Crystal  Symmetry  Case  Theory  Result
trigonal Ba3HfZr2O9  P-3m1  -  DFT (PBEsol)  elastic stiffness constant C33 281.9 GPa; elastic stiffness constant C44 111.5 GPa; polycrystalline Poisson's ratio ν (Hill average) 0.247; longitudinal wave speed c_L in a polycrystal 6.545 km/s; transverse acoustic velocity v_T in polycrystalline form 3.794 km/s; Debye temperature Θ_D from the average sound velocity 513.7 K
tetragonal Cu2ZnI4  I-42m  [100] axis strained uniaxially by +2%  GFN1-xTB (tight binding)  V/N 33.0 Å³/atom